Ag2Ga (space group P-62m), at 3 GPa by PBEsol -> unit-cell parameter a 7.565 Å, cell parameter along the c axis 2.876 Å, density 9.977 g/cm³, mean nearest-neighbour (NN) spacing 2.684 Å, shortest Ag nearest-neighbour distance 2.641 Å, longest Ag bond length in the first coordination shell 2.929 Å
tetragonal Na2Ti2Sb2O (space group No. 139) by PBE -> unit-cell parameter a 4.148 Å, cell parameter along the c axis 16.87 Å, density 4.592 g/cm³, mean nearest-neighbour (NN) spacing 2.602 Å, shortest Sb nearest-neighbour distance 2.903 Å, longest Sb bond length in the first coordination shell 3.568 Å [lab value: a = 4.16, c = 16.558 Å (anti-K2NiF4 type, 150 K, powder neutron diffraction)]
rhombohedral Sn5Si9 (space group No. 160) by PET-OMAD-S (machine-learned potential) -> lowest q = 0 optical phonon frequency ν_opt (minus sign if imaginary) 28.70 cm-1
Ca3GeSe4 (space group Pm-3m) by PBEsol -> calculated Eg^dir 0.724 eV
orthorhombic Zn4SeTe3 (space group No. 25) by HSE06@PBE -> calculated Eg^dir 1.966 eV
trigonal Ge2Sc2O5 (space group No. 164) by rVV10 -> calculated Eg^dir 1.152 eV
rhombohedral SbAlSe2Te (space group No. 160) by LDA -> cell volume per atom 25.0 Å³ per atom
orthorhombic GeSb2Se2Te2 (space group No. 44) by PBEsol -> cell volume per atom 28.5 Å³ per atom
tetragonal PNbS4 (space group No. 82), +1% (001) biaxial strain by PBE (remark: without LO-TO splitting) -> maximum zone-center phonon frequency (no LO-TO splitting) 414 cm-1
monoclinic Bi3SbTe6 (space group No. 6), +3% equibiaxial strain in (001), other strain components zero by GFN1-xTB (tight binding) -> energy relative to the unstrained structure 15.45 meV atom⁻¹, average in-plane stress (σxx + σyy)/2 (tensile > 0) 2.473 GPa
RuSTe (space group Cm), +2% biaxial strain in the (001) plane, other dimensions held by SevenNet-l3i5 (machine-learned potential) -> energy relative to the unstrained structure 9.875 meV atom⁻¹, average in-plane stress (σxx + σyy)/2 (tensile > 0) 3.701 GPa
hexagonal HgZnS2 (space group No. 186), [1-100], [0001] shear strain component = +6.75% by r2SCAN -> electron effective mass 0.10 m₀